Simulation summary

| compound | case | method | remark | initial-state ΔBE(Zn 1s) vs. the Zn mean in the defect-free film [eV] | initial-state Zn 1s core-level binding energy shift relative to the same atom in the defect-free structure [eV] |
|---|---|---|---|---|---|
| low-density amorphous InGaZnO₄ (4.75 g/cm³) | Zn atom (bonded to 4 O; 3.56 Å from the defect) at an O vacancy (charge +2; the missing O was bonded to 3 In and 1 Ga; nearest metals In at 2.4 Å, In at 2.6 Å, Ga at 2.7 Å, In at 3.0 Å and Zn at 3.6 Å) | r²SCAN | not checked against measurements; a learned potential made the glass; the structure isn't a minimum in HSE06; includes a lasting rearrangement of the glass; without the cell's charged background, about 0.2 eV higher per unit of positive charge; with the core hole its sign may differ | 0.01 | 0.21 |